Simulation summary

At the r2SCAN+rVV10 level, the MAX-phase V₂GaC (0001)/trigonal Co₂AlSi₂ (0001) interface shows a work of separation (WoS) of 4.40 J/m^2, a minimum distance across the interface d_min of 2.32 angstrom and a V_CPD of -0.259 eV. According to r2SCAN+rVV10, the tetragonal MnF₂ (110)/cubic Si (110) interface, fit 3 has a work of separation (WoS) of 1.31 J/m^2, a minimum distance across the interface d_min of 1.74 angstrom and an interface dipole of 0.120 eV. At the r2SCAN+rVV10 level, the cubic Ag₃PO₄ (110)/cubic InAs (110) interface shows a work of separation (WoS) of 1.04 J/m^2, a minimum distance across the interface d_min of 2.20 angstrom and an interface dipole of -0.283 eV. At the r2SCAN+rVV10 level, I41/amd YSi2(001) on P21/c La2Si2O7(001) (remark: this method failed a lab check: work of separation) shows a work of separation (WoS) of 0.757 J/m^2. At the r2SCAN+rVV10 level, the trigonal ZrS₂ (0001)/hexagonal BN (0001) interface, fit 2 shows a work of separation (WoS) of 0.299 J/m^2, a minimum distance across the interface d_min of 3.34 angstrom and an interface dipole of 0.259 eV. According to r2SCAN+rVV10, the tetragonal RuIn₃ (100)/tetragonal HfO₂ (001) interface, fit 2 has a work of separation (WoS) of 0.740 J/m^2, a minimum distance across the interface d_min of 2.25 angstrom and an interface dipole of 0.200 eV. According to r2SCAN+rVV10, P42/mnm CoF2(101) on P-3m1 Mg3Sb2(01-11), fit 4 has a work of separation (WoS) of 1.49 J/m^2, a minimum distance across the interface d_min of 1.94 angstrom and an interface dipole of -0.606 eV. According to r2SCAN+rVV10, the bcc Nb (110)/monoclinic In₂Ge₂O₇ (110) interface (remark: this method failed a lab check: work of separation) has a work of separation (WoS) of 2.90 J/m^2.